Simulation summary

Q: What does r²SCAN give for BaAl2ZrO6 (P21/c, No. 14) (external pressure of 10 GPa)?
A: The theoretical Eg is 4.54 eV.

Task: estimate the HSE06+D3 result for C8H4N2 (P21/c) (at 4.5 GPa).
Answer: d_max from H to its first coordination shell 1.078 angstrom and relative volume variation -19.05 %

Q: What does r2SCAN+D4 give for ordered In0.75Ga0.25As0.5Sb0.5 (Pmm2, No. 25) (remark: doubtful: it includes the strain energy of another functional's geometry)?
A: The ΔHf is -0.27 eV per atom.

In the lab, PbS (rocksalt, Fm-3m) at ambient pressure shows a smallest direct gap of 0.41 eV (300 K).
Q: What does r2SCAN+rVV10 give for PbS (Cmcm, No. 63) (external pressure of 4 GPa)?
A: The theoretical Eg (direct) is 1.343 eV.

Q: What does r2SCAN+rVV10 give for PPbF7 (P-1, No. 2)?
A: The theoretical Eg (direct) is 6.241 eV.

Q: What does vdW-DF-cx give for Ga5Al2As3Sb4 (R3m, No. 160) (remark: doubtful: it includes the strain energy of another functional's geometry)?
A: The ΔHf is -0.19 eV per atom.

Q: What does LDA give for ordered Hf0.5Zr0.5CoAuZn (P-4m2, No. 115)?
A: The magnetization M is 0.11 μB per atom.

Task: estimate the GGA-PBEsol result for Ru6BSi2 (P-62m, No. 189).
Answer: softest optical mode frequency at q = 0 (negative if unstable) 104.9 cm⁻¹

Q: What does GGA-PBEsol give for In5AlP2As4 (P4mm, No. 99) ([110] axis strained by +2%, remaining dimensions unchanged)?
A: The mean nearest-neighbour distance is 2.687 angstrom, the shortest Al nearest-neighbour distance is 2.541 angstrom and the d_max from Al to its first coordination shell is 2.822 angstrom.

Q: What does GGA-PBEsol give for PbAg2GeO4 (I222, No. 23)?
A: The ΔHf is -0.95 eV per atom.

Q: What does GGA-PBEsol give for Y6WO12 (R-3, No. 148) (external pressure of 4 GPa)?
A: The optical transition energy (median) is 8.443 eV.

Q: What does r²SCAN give for LiHg2InSe2S2 (P-4) (-1% biaxial strain in the (001) plane)?
A: The out-of-plane strain ε⊥ for the (001) orientation is 1.329 %.

Q: What does GGA-PBEsol give for ordered Ba0.5Sr0.5AuO4 (P1, No. 1)?
A: The volume per atom is 15.1 Å³ per atom.

Task: estimate the PET-OMat-S (machine-learned potential) result for Au6Si (P4/mmm, No. 123).
Answer: G_VRH 18.66 GPa, VRH Young's modulus 53.31 GPa, C11 140.3 GPa, C12 116.2 GPa, C13 113.3 GPa and C33 151.1 GPa

Task: estimate the HSE result for Cs3CrO8 (I-42m, No. 121).
Answer: magnetization M 0.08 μB per atom

Task: estimate the HISS+SOC result for NbV3 (P4/nmm, No. 129) (at the lattice parameters of HfV3) (remark: doubtful: it relaxed to a cell whose proportions differ from the given one's by over 8%).
Answer: theoretical Eg 0.00 eV

Task: estimate the LDA result for ordered GeTe0.2Se0.8 (C2/m, No. 12) (external pressure of 3 GPa).
Answer: theoretical Eg 0.00 eV

Task: estimate the LDA result for LiZnIn (C2/m, No. 12).
Answer: D(E) averaged from about 0.2 eV below to about 0.2 eV above EF 0.218 states/eV per atom

Q: What does BLYP give for ZnInPSe (R3m, No. 160)?
A: The K0 is 46 GPa.

Q: What does HSE06+D3 give for TiZr3S4Se4 (P3m1)?
A: The theoretical Eg (direct) is 1.033 eV.

Q: What does r²SCAN give for Tl3SbBr6 (Fm-3m, No. 225)?
A: The theoretical Eg (direct) is 1.095 eV.

Q: What does r²SCAN give for Y4IrO3 (Cmmm, No. 65)?
A: The volume per atom is 16.6 Å³ per atom.

Q: What does HSE give for distorted-rutile NbO2 (I41/a, No. 88) (shear strain of +2.4% between the [001] and [110] directions)?
A: The softest optical mode frequency at q = 0 (negative if unstable) is 75.50 cm⁻¹.

Task: estimate the PBEsol+DMFT result for TiInF6 (R-3, No. 148).
Answer: largest long-lived d-shell local moment in the paramagnetic state 0.972 μB and maximum instantaneous local moment of a d shell 1.196 μB

Task: estimate the MACE-MPA-0+D3(BJ) (machine-learned potential) result for LuInO3 (Cmc21, No. 36) (remark: doubtful).
Answer: ΔHf -2.77 eV per atom

Task: estimate the HLE17 result for AlCo3 (Pm-3m, No. 221) (biaxially strained by -1.5% in the (001) plane).
Answer: magnetization M 1.06 μB per atom

Task: estimate the MACE-MPA-0 (machine-learned potential) result for Ti3S3Se2Te (P3m1, No. 156) (remark: doubtful: it includes the strain energy of another functional's geometry).
Answer: ΔHf -1.12 eV per atom

Q: What does rVV10 give for RbPaF6 (Cmme, No. 67) (external pressure of 7.5 GPa) (remark: doubtful)?
A: The hole eff. mass (directional harmonic avg.) is 4.387 mₑ.

Q: What does GGA-PBEsol give for Nb6FeSn2 (P-62m)?
A: The ΔHf is -0.13 eV per atom.

Task: estimate the optB88-vdW result for Nb2Ir2In (P4/mbm, No. 127).
Answer: D(E) averaged from about 0.2 eV below to about 0.2 eV above EF 0.580 states/eV per atom

Q: What does r²SCAN give for Cu3S2Se (R3m, No. 160)?
A: The density is 5.088 g/cm^3, the mean nearest-neighbour distance is 2.247 angstrom, the cell length a is 3.657 angstrom, the c is 28.21 angstrom and the Cu-site bond length averaged over the 4 nearest neighbours is 2.281 angstrom.

Q: What does r²SCAN give for TlGaF6 (R-3) (+3% biaxial strain in the (0001) plane)?
A: The volume per atom is 13.8 Å³ per atom.